Calculated properties

- wurtzite AlN (space group P63mc), Sc on Al's site next to interstitial N, charge +2, spin 1/2, about Cs symmetry, nucleus: Al with 4 N at 1.83 to 1.93 Å, 1.93 Å from the atom with the most spin, mean of 2 alike: PBEsol on HSE06 geometries (remark: the isotropic part lacks core polarization) a_iso(²⁷Al) 31.5 MHz, ²⁷Al dipolar hyperfine coupling b (A_∥ = a_iso + 2b) 7.58 MHz
- alpha-aluminum oxide, manganese substituting for aluminum (Mn_{Al}), charge +1, spin 3/2, about C3 symmetry, nucleus: Al with 6 O at 1.83 to 2.02 Å, 2.66 Å from the atom with the most spin: HSE06 (remark: the isotropic part lacks core polarization) a_iso(²⁷Al) 1.92 MHz, ²⁷Al dipolar hyperfine coupling b (A_∥ = a_iso + 2b) 1.07 MHz